First-principles data

(10-11)-oriented AgPdBa6 surface [P-31c], terminated by Ba over Ba, Ba and Pd / r²SCAN / electron work function 2.29 eV
La5Pd2O12 [C2/m], (11-2) surface, ending in O over PdO4, O and 5 La / r²SCAN / electron work function 5.30 eV
(10-10)-oriented TaBaS3 surface [P6_3/mmc], terminated by BaS over 2 S / r²SCAN / electron work function 2.92 eV
CdSiP2 [I-42d], Si on P's site / HSE / zero-phonon line energy E_ZPL for capture of an electron by the defect with charge 0 1.21 eV / relaxation energy for electron capture in charge state 0 0.24 eV / average phonon energy ⟨ħω⟩ for electron trapping at a defect of charge 0 35 meV / HR factor S, lower limit (e⁻ capture, charge state 0) 6.8 / classical barrier for nonradiative electron capture in the 0 charge state 1.01 eV / luminescence peak if a centre of charge 0 captures an electron radiatively 0.98 eV